1. MgZnO2 (space group P4/nmm), (100) slab, 4.5 Å thin film: r²SCAN IP 4.37 eV
2. Pb4SnSe5 (space group Immm), (100) slab, 8.6 Å thin film: GGA-PBEsol IP 4.50 eV
3. ScGaO3 (space group C2/c), (001) slab, 5.3 Å thin film: HISS IP 7.98 eV
4. MgPSe3, Te on the Se site (Te_Se) in a sheet, 1 of 24 replaced: r²SCAN+D3(BJ) IP 6.15 eV
5. Cs3ReO4 (space group I-42m), (100) slab, 13.4 Å thin film: GGA-PBEsol IP 2.87 eV
6. AuCuGa2O4 (space group P-6m2), (11-20) slab, 7.5 Å thin film: GGA-PBEsol IP 4.60 eV
7. CdHg2ZnS4 (space group P3m1), (11-20) slab, 4.0 Å thin film: HSE IP 6.36 eV
8. CuAlSe2 (space group R3m), (11-20) slab, 5.9 Å thin film: HSEsol (remark: doubtful: this k-mesh is coarse for a metal) IP 5.81 eV
9. BaCa3Ge2 (space group Pmc21), (010) slab, 9.0 Å thin film: HSE IP 2.88 eV
10. NaAgF2 (space group C2/m), (100) slab, 13.6 Å thin film: r²SCAN+D4 IP 6.04 eV
11. NaAlSe2 (space group C2/m), (001) slab, 5.6 Å thin film: HISS IP 7.08 eV
12. ZrTeS4 (space group C2/m), 2D sheet, 5-layer: rVV10 IP 6.08 eV
13. vacancy-ordered double perovskite Rb2PdBr6, (110) slab, 10.9 Å thin film: GGA-PBEsol IP 6.31 eV
14. K2CdSnS4 (space group C2), (100) slab, 10.6 Å thin film: DFT-LDA IP 5.66 eV
15. Hf3PtS8, neutral Hf vacancy (V_Hf) (site 1 of 2) in a sheet, supercell of 36 atoms: HSE IP 6.47 eV
16. Sr2AlBiO6 (space group I4/m), (100) slab, 8.3 Å thin film: HSE IP 6.56 eV
17. AlB3N2P2 (space group Cm), 2D sheet, 2-layer: HSE06+D3 (remark: doubtful) IP 5.97 eV
18. BiSb3SeTe5 (space group Cm), 2D sheet, 2-layer: DFT-LDA (remark: doubtful) IP 4.78 eV
19. HgZnO2 (space group R-3m), (11-20) surface, 4.8 Å film: DFT-LDA IP 5.83 eV
20. Pb4STe3 (space group C2/m), (100) surface, 14.5 Å film: GGA-PBEsol IP 5.20 eV
21. Rb2MoO2S2 (space group C2/c), (001) slab, 8.4 Å thin film: HSE IP 6.35 eV
22. SrPS4 (space group P-1), (001) slab, 14.9 Å thin film: r²SCAN IP 6.24 eV
23. ZnO (space group I4/m), (110) slab, 11.6 Å thin film: r²SCAN IP 6.03 eV [measured: ZnO (P63mc): ionisation energy 7.82 eV (photothreshold)]
24. Ta2NbO6 (space group P42/mnm), (101) slab, 8.6 Å thin film: GGA-PBEsol IP 4.90 eV
25. SiN2 (space group Pa-3), (001) surface, 4.4 Å film: GGA-PBEsol IP 5.72 eV
26. SrSiAs2, slab model of the (110) surface, ~10 Å thick, indexed on the ordered crystal's axes, outermost As replaced by Bi: WC IP 4.19 eV
27. CsSrBiBr6 (space group P312), (11-20) slab, 7.6 Å thin film: HSE IP 6.91 eV
28. YAgS2 (space group C2/m), (110) slab, 11.5 Å thin film: r²SCAN IP 5.65 eV
29. Sc2Ga3AlN6 (space group C2/m), (100) slab, 13.6 Å thin film: r²SCAN+SOC IP 4.30 eV
30. MgCd2SSe2 (space group Cmc21), (100) slab, 6.3 Å thin film: HSE IP 6.73 eV
31. MgZnTe2, (110) film, about 11 Å thick, with Se for the outermost Te: HSE IP 6.06 eV
32. HgZn2S3, slab model of the (11-20) surface, ~8 Å thick, indexed on the ordered crystal's axes, outermost S replaced by Se: DFT-LDA IP 6.10 eV